Ag2ZnSb (P2/m) / r2SCAN+rVV10 / mean atomic volume 19.5 A^3/atom
MgScCl₄ (P3m1) / r2SCAN+rVV10 / crystallographic density Dx 2.65 g cm⁻³ / ΔE vs. competing phases 6 meV atom⁻¹ / cohesive energy 4.11 eV/atom
LiLa₄ScTiO₁₀ (P2₁) / HSE / calculated smallest direct gap 5.11 eV / calculated band-gap energy (incl. SOC) 5.07 eV
TlYbZnCl7 (P-1) / r²SCAN / ΔE vs. competing phases 12 meV atom⁻¹ / cohesive energy 3.11 eV/atom